First-principles data

ferroelectric orthorhombic hafnium oxide, (Sc$_{\mathrm{Hf}}$–Si$_{\mathrm{Hf}}$) defect complex, charge -2, spin 1/2, about C1 symmetry, nucleus: O with 3 Hf at 2.08 to 2.14 Å, 2.65 Å from the atom with the most spin by PBEsol on HSE06 geometries (remark: the electron may be partly the host's own) -> a$_{iso}$(¹⁷O) -43.0 MHz, electron–nuclear dipolar coupling constant T for ¹⁷O (A∥ = A$_{iso}$ + 2T) -4.39 MHz, ¹⁷O quadrupole coupling constant -1.11 MHz, Voronoi atomic spin population ρ 0.050 electrons